We ran r2SCAN meta-GGA on the neutral H vacancy (6-fold site) in a sheet of LaH2Cl (72 atoms/cell) and found that its total spin magnetic moment of the cell is 1 μB and its largest on-site spin moment is 0.064 μB.

We ran vdW-DF-C09 on the neutral H vacancy (site 1 of 2) in CaP2O4H4 in C2/c (66 atoms/cell) and found that its total spin magnetic moment of the cell is 1 μB and its largest on-site spin moment is 0.492 μB.

We ran r2SCAN meta-GGA on neutral F at an interstitial site in RaFeTeO6 in P312 (27 atoms/cell) and found that its total spin magnetic moment of the cell is 7 μB and its largest on-site spin moment is 1.971 μB.

When a neutral Th-on-K antisite (site 2 of 2) in K2ThSnSe4 in P2/m (32 atoms/cell) is calculated with r2SCANh (remark: doubtful), the total spin magnetic moment of the cell is 1 μB and the largest on-site spin moment is 0.254 μB.

When a neutral Cl vacancy (2-fold site) in a sheet of LiZnCl3 (40-atom cell) is calculated with SCAN+rVV10, the total spin magnetic moment of the cell is 1 μB and the largest on-site spin moment is 0.147 μB.

When Au incorporated on the Mg sublattice in CaMgS2O8 in P-3m1 (sublattice concentration 1/6) is calculated with HLE17, the total spin magnetic moment of the cell is 1 μB and the largest on-site spin moment is 0.491 μB.

We ran HSE06 hybrid DFT on a neutral O interstitial in CrAs2 in Pnn2 (36-atom cell) (remark: doubtful) and found that its total spin magnetic moment of the cell is 0.250 μB and its largest on-site spin moment is 2.975 μB.

When the neutral In vacancy in Ba3InS4Cl in I4/mcm (36 atoms/cell) is calculated with GGA-PBEsol, the total spin magnetic moment of the cell is 1 μB and the largest on-site spin moment is 0.403 μB.

We ran GGA-PBEsol on Ag incorporated on the Sr sublattice in BaSrSnO4 in Cmcm (sublattice concentration 1/6) and found that its total spin magnetic moment of the cell is 1 μB and its largest on-site spin moment is 0.228 μB.

When the neutral N vacancy in C3N in Cmmm (32 atoms/cell) is calculated with PBEsol+SOC, the total spin magnetic moment of the cell is 2.999 μB and the largest magnitude of the atomic orbital moment μ_L is 0.000 μB.

When Ta incorporated on the Cd sublattice in wurtz-stannite Cu2CdSiSe4 (sublattice concentration 1/4) is calculated with GGA-PBEsol, the total spin magnetic moment of the cell is 0.925 μB and the largest on-site spin moment is 0.442 μB.

We ran r2SCAN+D3(BJ)-ATM on a neutral Au vacancy in Cs2Au2SnS4 in Fddd (36-atom cell) and found that its total spin magnetic moment of the cell is 1 μB and its largest on-site spin moment is 0.200 μB.

When Mo incorporated on the vanadium sublattice in TaVO5 in Pnma (sublattice concentration 1/4) is calculated with GGA-PBEsol (remark: doubtful), the total spin magnetic moment of the cell is 0.107 μB and the largest on-site spin moment is 0.053 μB.

We ran WC on Ce incorporated on the Ba sublattice in rock-salt BaO in Fm-3m (x_Ce = 25%) (remark: doubtful: the moment doesn't fit the electron count, so bands are partly filled on this k-mesh) and found that its total spin magnetic moment of the cell is 1.373 μB and its largest on-site spin moment is 0.928 μB.

We ran mTASK on Sb substituting for Hf in NaLaHf2O6 in Imm2 (1 in 8) and found that its total spin magnetic moment of the cell is 1.001 μB and its largest on-site spin moment is 0.319 μB.

When a neutral Gd vacancy in GdCu4In in F-43m (24-atom cell) is calculated with HSE12s (remark: doubtful: the k-mesh, or the interpolation on it, may be too coarse), the total spin magnetic moment of the cell is 21 μB.

When Mg incorporated on the Ta sublattice in Ta2VO6 in P42/mnm (sublattice concentration 1/8) is calculated with Hartree-Fock (remark: not the ground state), the total spin magnetic moment of the cell is 9 μB and the largest on-site spin moment is 2.401 μB.

When P substituting for O (next to 4 Sc) in ScO2 in C2/m (1 in 16) is calculated with r2SCAN meta-GGA, the total spin magnetic moment of the cell is 1 μB and the largest on-site spin moment is 0.167 μB.

When Cr incorporated on the Mg sublattice in ilmenite-type MgSiO3 (sublattice concentration 1/8) is calculated with r2SCAN meta-GGA, the total spin magnetic moment of the cell is 4 μB and the largest on-site spin moment is 3.337 μB.

When Sr substituting for La in NaLa2RuO6 in P21/c (1 in 8) is calculated with r2SCAN+D3(BJ) (remark: not the ground state), the total spin magnetic moment of the cell is 11 μB and the largest on-site spin moment is 1.642 μB.

We ran LAK on a neutral Na-on-Ba antisite in NaBa3SbO6 in R-3c (44 atoms/cell) and found that its total spin magnetic moment of the cell is 1 μB and its largest on-site spin moment is 0.061 μB.

When Cl substituting for O (1-fold site) in SeO2 in P212121 (1 in 16) is calculated with optB86b-vdW, the total spin magnetic moment of the cell is 1 μB and the largest on-site spin moment is 0.370 μB.

We ran r2SCAN meta-GGA on Pb incorporated on the B sublattice in Mg3BN3 in P4/mmm (sublattice concentration 1/8) (remark: doubtful) and found that its total spin magnetic moment of the cell is 0.333 μB and its largest on-site spin moment is 0.154 μB.

We ran HSE06 hybrid DFT on Si incorporated on the As sublattice in Ca3AsP2 in P-62m (sublattice concentration 1/6) (remark: doubtful) and found that its total spin magnetic moment of the cell is 0.500 μB and its largest on-site spin moment is 0.107 μB.